Calculated properties

When KPO2F2 (Pnma) is calculated with DFT-r2SCAN, the E_f is -2.71 eV/atom.

We ran DFT-r2SCAN on CaHf15O31 (P1) and found that its E_f is -3.74 eV/atom.

We ran DFT-r2SCAN on La3Pd7Ge4 (C2/m) and found that its E_f is -0.85 eV/atom.

When Ti4GaAlN2 (P-6m2) is calculated with DFT-r2SCAN, the E_f is -1.31 eV/atom.

When Cs3Bi7Se12 (Cm) is calculated with DFT-r2SCAN, the E_f is -0.72 eV/atom.

When MgFeAl6Si2O12(BO3)2 (Pmc21) is calculated with r²SCAN+U, the E_f is -3.11 eV/atom.

We ran r²SCAN+rVV10 on Hg2Zn2Te3S (C2) and found that its E_f is -0.39 eV/atom.

We ran DFT-r2SCAN on ScZrPt6 (P6_3/mmc) and found that its E_f is -1.10 eV/atom.

When CuGa2Te4 (I-42m) is calculated with r²SCAN+rVV10, the E_f is -0.28 eV/atom.

When Zr2Pd3Cd (P4/mmm) is calculated with DFT-r2SCAN, the E_f is -0.59 eV/atom.

We ran DFT-r2SCAN on Ho4As3S (I4/mmm) and found that its E_f is -1.97 eV/atom.

We ran DFT-r2SCAN on cubic double perovskite Ba2FeReO6 and found that its E_f is -2.41 eV/atom.

When Ca(SH)Br (P63mc) is calculated with r²SCAN+rVV10, the E_f is -1.52 eV/atom.

When RbCuO2 (Cmcm) is calculated with r²SCAN+U+rVV10, the E_f is -1.10 eV/atom.

When Al4CON2 (I-42m) is calculated with DFT-r2SCAN, the E_f is -1.51 eV/atom.

We ran DFT-r2SCAN on Ga2O3 (Cmc2_1) and found that its E_f is -1.99 eV/atom. In the lab, Ga2O3 (β, C2/m) shows a formation enthalpy of -260.3 kcal/mol (298 K).

When Pt3Se4 (R-3m) is calculated with rev-vdW-DF2, the E_f is -0.33 eV/atom.

We ran DFT-HSE06 on Ca3Al2N4 (C2/c) and found that its E_f is -1.16 eV/atom.

We ran rev-vdW-DF2 on Bi2Sn2S5 (Pnma) and found that its E_f is -0.45 eV/atom.

When Ba8ZrNb19O36 (P4/mmm) is calculated with DFT-r2SCAN, the E_f is -2.85 eV/atom.

We ran DFT-r2SCAN on BeSiBiP (Cc) and found that its E_f is -0.02 eV/atom.

We ran DFT-PBEsol on LaNb2Ge2 (I4/mmm) and found that its E_f is -0.64 eV/atom.

We ran r²SCAN+rVV10 on Tl2PbZrSe4 (C2/c) and found that its E_f is -0.97 eV/atom.

We ran DFT-r2SCAN on Zr5AlPb3 (P63/mcm) and found that its E_f is -0.45 eV/atom.